{"compound": "Co at the Σ5 (001) twist GB in fcc Cu", "system": "replacing Cu at the most compressed boundary site, coverage of one solute atom per 0.64 nm²", "method": "r²SCAN", "remark": "this method missed its lab check", "E_seg relative to a substitutional site in bulk Cu (negative if bound) [eV]": 0.01}
{"compound": "interfacial Ta in the Cu(111)/Ti-TiN(111) coincidence interface (Ti-terminated TiN)", "system": "substituting on the most open Cu site, one solute atom per 0.66 nm², matched at 4:3 surface cells, rotated by 30°, TiN strained by -2.4% and -2.4%", "method": "r²SCAN", "remark": "not checked against measurements; an idealized interface, with no sites tried inside the TiN", "E_seg relative to a substitutional site in bulk Cu (negative if bound) [eV]": -0.51}
{"compound": "S at the coincidence interface of Cu(111) with Ti(0001)", "system": "most stable interstitial site, one solute atom per 0.66 nm², matched at 4:3 surface cells, rotated by 30°, Ti strained by -0.6% and -0.6%", "method": "r²SCAN", "remark": "not checked against measurements; an idealized interface, with no sites tried inside the Ti", "E_seg relative to a substitutional site in bulk Cu (negative if bound) [eV]": -1.07}
{"compound": "Co segregant at the coincidence interface between Cu(111) and β-Si₃N₄(0001)", "system": "one impurity atom per 0.50 nm², near-coincidence match of 9:1 surface cells, in-plane rotation 0°, misfit accommodated by straining Si₃N₄ -0.3% and -0.3%", "method": "RPBE", "remark": "not checked against measurements; an idealized interface, with no sites tried inside the Si3N4", "E_seg at the most favorable segregation site, relative to a substitutional site in bulk Cu (negative if bound) [eV]": -0.36}
{"compound": "Sn at the coincidence interface of Cu(111) with bcc Ta(110)", "system": "one solute atom per 0.78 nm², matched at 14:10 surface cells, rotated by 10.2°, Ta strained by 3.1% and -2.7%", "method": "RPBE", "remark": "not checked against measurements; an idealized interface, with no sites tried inside the Ta", "E_seg at the most favorable segregation site, relative to a substitutional site in bulk Cu (negative if bound) [eV]": -0.48}
{"compound": "Ag at the coincidence interface of Cu(111) with Ta-terminated trigonal Ta2N(0001)", "system": "one solute atom per 0.72 nm², matched at 13:9 surface cells, rotated by 13.9°, Ta2N strained by -1.2% and -1.2%", "method": "PBEsol", "remark": "not checked against measurements; an idealized interface, with no sites tried inside the Ta2N", "E_seg at the most favorable segregation site, relative to a substitutional site in bulk Cu (negative if bound) [eV]": -0.16}
{"compound": "zinc at the coincidence-lattice interface of copper (111) with the nitrogen-terminated (0001) face of WC-type TaN", "system": "substituting for Cu 0.8 Å from the interface plane, one solute atom per 0.66 nm², matched at 4:3 surface cells, rotated by 30°, TaN strained by -0.6% and -0.6%", "method": "r²SCAN", "remark": "not checked against measurements; an idealized interface, with no sites tried inside the TaN", "E_seg relative to a substitutional site in bulk Cu (negative if bound) [eV]": -0.05}
{"compound": "Mn at the coincidence interface of Cu(111) with W(110)", "system": "substituting on the most open Cu site, one solute atom per 1.11 nm², matched at 10:8 surface cells, rotated by 5.3°, W strained by -0.3% and -2.3%", "method": "r²SCAN", "remark": "not checked against measurements; an idealized interface, with no sites tried inside the W", "E_seg relative to a substitutional site in bulk Cu (negative if bound) [eV]": -0.14}